Calculated properties

AuF3 [C2/m], on the lattice of CuF3; PBEsol+D3(BJ) (remark: doubtful: a missing or small moment may come from starting with too little spin, or none); density of states within about 0.2 eV of the Fermi level: 0.407 states/eV per atom
Sc5HfAu4 [P4/mmm]; MGGAC; density of states within about 0.2 eV of the Fermi level: 0.713 states/eV per atom
η2-AlCu [C2/m, No. 12]; TPSS; density of states within about 0.2 eV of the Fermi level: 0.210 states/eV per atom
Hf5Cd4Al [P4/mmm, No. 123], biaxial ε∥ = +1%, (001) plane; HSE06; density of states within about 0.2 eV of the Fermi level: 0.725 states/eV per atom; mean in-plane stress, positive in tension: 0.582 GPa
AuAg [Pm-3m, No. 221]; HSEsol; density of states within about 0.2 eV of the Fermi level: 0.236 states/eV per atom; mean Fermi velocity: 15.68 10⁵ m/s
CrFe2Si3 [Cmmm]; LDA (remark: doubtful: it relaxed to a cell whose proportions differ from the given one's by over 8%); density of states within about 0.2 eV of the Fermi level: 0.741 states/eV per atom; shear modulus (Hill average): 102.6 GPa; Young's modulus (Hill average): 265.2 GPa; largest spin moment on one atom: 0.000 μB; Poisson's ratio (Hill average): 0.292; longitudinal speed of sound in a polycrystal: 7.995 km/s
In2Se3 [R-3m, No. 166], at 2 GPa; LDA (remark: doubtful); density of states within about 0.2 eV of the Fermi level: 0.836 states/eV per atom
Mn5Fe2Co3 [P4/mmm, No. 123], biaxial ε∥ = +1%, (100) plane; PBEsol (remark: doubtful: the average over energy may be far from the value at the Fermi level itself, and can even change the other way); density of states within about 0.2 eV of the Fermi level: 0.971 states/eV per atom
CrRuFe2P4 [Pm]; r2SCAN (remark: doubtful); density of states within about 0.2 eV of the Fermi level: 0.273 states/eV per atom; spin polarisation near the Fermi level: -46.94 %
Mo2RhPt [Cmmm, No. 65]; r2SCAN; density of states within about 0.2 eV of the Fermi level: 0.677 states/eV per atom; mean Fermi velocity: 4.925 10⁵ m/s; shear modulus (Hill average): 159.8 GPa; Young's modulus (Hill average): 405.9 GPa; Poisson's ratio (Hill average): 0.270; longitudinal speed of sound in a polycrystal: 6.087 km/s
ordered Mg0.5Zn0.5Ag [P4/mmm, No. 123], constrained to the MgAg2Sn lattice; WC; density of states within about 0.2 eV of the Fermi level: 0.317 states/eV per atom
Ta3Ag [Pm-3n, No. 223]; r2SCAN; density of states within about 0.2 eV of the Fermi level: 1.447 states/eV per atom